Computed values

formula & symmetry & system & theory & remark & result & observed \\
\hline
Ca4YSe5 & I4/m & (110) surface, 13.0 Å film & hybrid DFT (HSE06) & doubtful & workfunction 1.90 eV & - \\
Y2Pd5PtSi & Cm & - & DFT (r2SCAN) & - & ⟨d$_{NN}$⟩ for Pt 2.351 Å; ⟨d$_{NN}$⟩ for Pd 2.381 Å & - \\
InGa$_6$As$_7$ & R3, #146 & Cu$_\text{i}^{0}$, pure-element reservoirs, 28-atom supercell & DFT (PBEsol) & doubtful & ΔE$_f$ 1.76 eV & - \\
TiPtAu & P4/nmm & (001) surface, 8.5 Å film & DFT (PBEsol) & - & surface energy γ 1.93 J m⁻² & - \\
cubic Hf3N4 & I-43d & Mg substituting for Hf, 1 in 24 & MACE-MPA-0 (machine-learned potential) & - & substitutional energy 3.47 eV & - \\
InGaBAs$_3$ & Imm2, #44 & P$_\text{As}$ (next to 2 B), substitution level 1/15 & DFT (PBEsol) & - & substitutional energy -0.20 eV & - \\
TaMnIr$_2$ & P4/mmm, #123 & Nb$_\text{Ta}$, substitution level 1/8 & DFT (r2SCAN) & - & D(E) averaged from about 0.4 eV below to about 0.4 eV above E$_F$ 0.693 states/eV per atom; spin polarization near E$_F$ -24.01 %; total spin magnetic moment of the cell 18.44 μ_B; maximum atom-resolved spin moment 2.841 μ_B & - \\
Pb$_7$S$_3$Se$_4$ & C2/m, #12 & (110) face, film 8.3 angstroms in thickness & hybrid DFT (HSE06) & - & average nearest-neighbor distance 2.770 Å; slab thickness between the outermost nuclei 7.705 Å; separation of the closest pair of atoms 2.715 Å & - \\
Si & Ia-3 & C substituting for Si, 1 in 64 & DFT (r2SCAN) & - & substitutional energy 1.52 eV & - \\
Sb2Ge2O7 & C2/m & - & G0W0+BSE & - & 589 nm refractive index with excitonic contributions included 2.252 & - \\
InAlP2 & Aem2 & Pb substituting for In (site 1 of 2), 1 in 8 & hybrid DFT (HSE06) & - & calculated maximum gap around the Fermi energy 0.859 eV; calculated E$_{gap}$ (HOMO-LUMO) 0.000 eV & Al0.5In0.5P (alloy, F-43m): smallest direct gap = 2.61 eV (film, 6e+17 carriers per cm³, p-type cladding layer in laser structure, photoreflectance) \\
Cu$_2$ZrS$_3$ & - & atomically thin sheet & DFT (r2SCAN) & - & conduction band minimum below the vacuum level 4.60 eV & - \\
Fe$_2$NiGa & I4/mmm, #139 & (100) face, film 5.2 angstroms in thickness & DFT (LDA) & - & D(E) averaged from about 0.2 eV below to about 0.2 eV above E$_F$ 1.054 states/eV per atom; spin polarization near E$_F$ -65.56 %; maximum atom-resolved spin moment 2.598 μ_B & - \\
HfPd2Au & P4/mmm & (110) surface, 7.3 Å film & BLYP & - & D(E) averaged from about 0.2 eV below to about 0.2 eV above E$_F$ 0.422 states/eV per atom & - \\
HfZrSi$_2$Se$_8$ & I$\bar{4}$, #82 & - & PET-OMat-S (machine-learned potential) & - & formation energy from the elements -0.66 eV per atom & - \\
Cu4ZrS4 & I-42m & (001) surface, 21.4 Å film & DFT (LDA) & - & ionization energy 5.93 eV & - \\